Q: What does AM05 give for Zr2Hf2S7Se (Cm)?
A: The calculated band gap is 0.35 eV.

Q: What does mBEEF give for Ga2TaPO8 (Cmmm) (P = 6 GPa)?
A: The calculated Eg (direct) is 2.156 eV.

Task: estimate the SevenNet-l3i5+D3(BJ) (machine-learned potential) result for AuFeIBr3 (P1) (remark: doubtful: it relaxed to a cell whose proportions differ from the given one's by over 8%).
Answer: V/N 29.5 Å^3/atom

Q: What does PET-MAD-S 1.6 (machine-learned potential) give for Sn5ZnSe3Te3 (P3m1)?
A: The elastic stiffness coefficient c11 is 35.98 GPa, the elastic stiffness coefficient c12 is 55.44 GPa, the elastic stiffness coefficient c13 is 6.17 GPa, the elastic stiffness coefficient c33 is 63.32 GPa and the elastic stiffness coefficient c44 is 8.61 GPa.

Q: What does rev-vdW-DF2 give for MoH3F3 (R3m) (P = 12 GPa)?
A: The calculated Eg (direct) is 3.031 eV.

Task: estimate the r²SCAN result for Ti6In2N (P-3m1) (P = 3 GPa).
Answer: calculated band gap 0.00 eV

Task: estimate the B3PW91 result for Ag2HgSnS2Se2 (Amm2) (remark: doubtful).
Answer: median optical transition energy 5.120 eV

Task: estimate the r2SCANh result for CdGeI4 (C2/m) (P = 8 GPa).
Answer: calculated Eg (direct) 2.505 eV